Gd2PdAl3 [P63/mmc], (11-22) surface by r²SCAN => specific surface energy 1.31 J/m2
GaMg<sub>2</sub>AgS<sub>4</sub>(010) surface [Pmn2<sub>1</sub>] by r2SCAN+rVV10 => specific surface energy 0.64 J/m2
Cu<sub>5</sub>Pd<sub>5</sub>La<sub>2</sub>(101) surface [Pmmm] by r²SCAN => specific surface energy 1.54 J/m2
Sc<sub>4</sub>AsS<sub>2</sub>(001) surface [Cmcm] by r²SCAN => specific surface energy 1.11 J/m2
BaCa3Ti8F40 [Cm], (111) surface by r²SCAN (remark: perhaps lowered by a distortion) => specific surface energy 0.22 J/m2
Y<sub>15</sub>WO<sub>32</sub>(120) surface [Cm] by r²SCAN => specific surface energy 0.66 J/m2
GaMnCa<sub>2</sub>O<sub>5</sub>(110) surface [Ima2] by r²SCAN => specific surface energy 1.27 J/m2
Ga<sub>2</sub>Zn<sub>3</sub>Cu<sub>4</sub>(10-17) surface [R-3m] by r²SCAN => specific surface energy 1.14 J/m2
MoCa<sub>3</sub>O<sub>6</sub>(001) surface [P2<sub>1</sub>/c] by r2SCAN+rVV10 => specific surface energy 1.22 J/m2
OsTcTa<sub>2</sub>(331) surface [Fm-3m] by r²SCAN => specific surface energy 2.98 J/m2
LaRhO<sub>3</sub> (lanthanum rhodium oxide) [Pnma], (011) face by r²SCAN => specific surface energy 1.67 J/m2
Sr2Mg7 [R-3m], (11-26) surface by r²SCAN => specific surface energy 0.71 J/m2
Pd<sub>3</sub>Mo<sub>2</sub>(111) surface [C2/m] by r²SCAN => specific surface energy 1.78 J/m2
NbS [P-6m2], (0001) surface by GGA-PBEsol => specific surface energy 1.27 J/m2
OsNb<sub>36</sub>Si<sub>23</sub>(102) surface [Pmm2] by r²SCAN => specific surface energy 2.42 J/m2
NaInO<sub>2</sub> (sodium indate) [R-3m], (10-17) face by r²SCAN => specific surface energy 0.92 J/m2